DFT results

formula; symmetry; case; functional; result
W2SnTe4Se2; P1, no. 1; -; rev-vdW-DF2; average volume per atom 26.9 Å³/atom
hcp Ru(10-11); -; 8.2 Å film; DFT-r2SCAN; "mean NN distance 2.556 Å; slab thickness between the outermost nuclei 6.282 Å; minimum distance between any two atoms 2.512 Å"